Computed values

- Hf₄MnRh₃ (space group P4/mmm), +1.6% uniaxial strain along [110]: r²SCAN mean density of states in a window of roughly ±0.2 eV centred on EF 0.550 states/eV per atom, energy difference ΔE with respect to the unstrained lattice 2.430 meV/atom, σ_uniaxial (tensile > 0) 2.855 GPa
- TiPd₂ (space group I4/mmm), -1.5% uniaxial strain along [100]: LDA mean density of states in a window of roughly ±0.2 eV centred on EF 0.675 states/eV per atom, avg. Fermi velocity vF 3.310 10⁵ m/s